Within r2SCAN meta-GGA, CoMn3ZrSc in Cmc21, #36 (remark: the magnetic order is undecided) is found to have a magnetic moment of 0.42 μB/atom. Within r2SCAN+rVV10, CdTh3As2 in Cmcm, #63 is found to have a formation energy of -1.04 eV/atom. VB4 in Pnnm was studied in r2SCAN meta-GGA, where its density equals 4.00 g/cm³, its energy above competing phases equals 144 meV/atom, its cohesive energy equals 6.21 eV/atom and its states at Fermi level equals 0.31 per eV per atom. Within r2SCAN+U, LuCuO3 in P6122 is found to have a computed band gap of 0.45 eV. Within r2SCAN+rVV10, NbAuSbTe4 in Cmc21, #36 is found to have a formation energy of -0.26 eV/atom. VScCoS4 in P4122, #91 was studied in r2SCAN+rVV10, where its magnetic moment equals 0.43 μB/atom. The (110) surface of PaOs3B in Pm-3m was studied in r2SCAN meta-GGA, where its work function equals 4.46 eV. Zn4InP5 in Pm (no spin) was studied in r2SCAN+rVV10, where its volume equals 19.8 Å³/atom. ScNi2Al in P63/mmc was studied in r2SCAN meta-GGA, where its density equals 5.48 g/cm³, its energy above competing phases equals 38 meV/atom, its cohesive energy equals 4.80 eV/atom and its states at Fermi level equals 0.80 per eV per atom. Within r2SCAN+rVV10, BeGeW2Te6 in P-1, #2 is found to have a volume of 27.2 Å³/atom. Within r2SCAN+rVV10, Nb3Rh2As2 in C2/m is found to have a density of 9.56 g/cm³, an energy above competing phases of 86 meV/atom, a cohesive energy of 6.06 eV/atom and a states at Fermi level of 0.43 per eV per atom. Within r2SCAN meta-GGA, Be2Ni in P-3m1, #164 is found to have a shear modulus of 122 GPa and a Young's modulus of 297 GPa. Within r2SCAN meta-GGA, CaBaB4C4 in P2/c, #13 is found to have a formation energy of -0.32 eV/atom. Ru6BaO12 in I4/m, #87 was studied in r2SCAN meta-GGA, where its bulk modulus equals 154 GPa. Within r2SCAN meta-GGA, Ga2TaO3 in P-1 is found to have a volume of 14.6 Å³/atom. MnLiNa2As2(010) surface in Ibam, #72 was studied in r2SCAN meta-GGA, where its surface energy equals 0.31 J/m2. MoFeLaSrO6 in P-42c, #112 was studied in r2SCAN+U, where its computed least direct gap equals 0.76 eV. Within r2SCAN+rVV10, Bi2NbSb in P4/nmm, #129 is found to have a density of 9.54 g/cm³, an energy above competing phases of 223 meV/atom, a cohesive energy of 3.63 eV/atom and a states at Fermi level of 0.45 per eV per atom. TiZr2N2(010) surface in C2/m, #12 was studied in r2SCAN meta-GGA, where its surface energy equals 1.69 J/m2. AuCo2Ti6C6 in Cmme, #67 (double counting: fixed, bands: pbesol, kelvin: 600) was studied in PBEsol+DMFT at 600 K with a fixed double counting, where its magnetic ions' share of the states at the poorer edge of the gap by DMFT, taken as 0 if there is no gap or a wide band sets it equals 0.00 %. Within r2SCAN+rVV10, MoSe in Pmm2, #25 (spin-unpolarized) is found to have a density of 7.31 g/cm³, a cohesive energy of 4.80 eV/atom and a states at Fermi level of 0.208 per eV per atom. Within r2SCAN+rVV10, MnTaTe2 in P3m1 (remark: the magnetic order is undecided) is found to have a largest atomic moment of 2.82 μB, a magnetisation of 0.22 T, a size of the spin polarisation at Fermi level of 70 % and a lead of parallel spins over the best other order of 0.0 meV per magnetic atom. Ga5Ca4As in R-3m, #166 was studied in r2SCAN meta-GGA, where its formation energy equals -0.57 eV/atom. Within r2SCAN meta-GGA, HoCu4Au in F-43m is found to have a bulk modulus of 135 GPa.